Formula; Symmetry; Case; Theory; Result
D022 MoAl₃; -; -; PBE; "DOS within ~0.2 eV of E_F 0.789 states/eV per atom; mean magnitude of the group velocity on the Fermi surface 2.989 10⁵ m/s; second-order elastic constant C11 160.0 GPa; second-order elastic constant C12 176.8 GPa; second-order elastic constant C13 78.77 GPa; second-order elastic constant C33 258.4 GPa"
LuHg; Pm-3m, No. 221; on the lattice of LuAu; PBE+D3(BJ); "DOS within ~0.2 eV of E_F 0.751 states/eV per atom; mean magnitude of the group velocity on the Fermi surface 4.787 10⁵ m/s"